When SbI₃Br₂Cl₆ (space group No. 2) is calculated with r²SCAN+rVV10, the volume is 32.7 Å³/atom.
We ran r2SCAN on SrRuIrP₂ (space group No. 119) and found that its volume is 18.7 Å³/atom.
When ordered Mg₀.₅Zn₀.₅Te (space group No. 8) is calculated with r²SCAN+rVV10, the volume is 30.7 Å³/atom.
We ran r2SCAN on YCoSb (space group Pnma) and found that its volume is 20.2 Å³/atom.
We ran r2SCAN on La₃Au₂Ga₄ (space group No. 12) and found that its volume is 23.5 Å³/atom.
When Sr2La2CuTi3O12 (space group P4/mmm) is calculated with r²SCAN+U, the volume is 12.7 Å³/atom.
We ran r2SCAN on Ca₄Pd₅As₅ (space group No. 63) and found that its volume is 20.4 Å³/atom.
We ran r2SCAN on CrRhIr (space group No. 107) and found that its volume is 13.7 Å³/atom.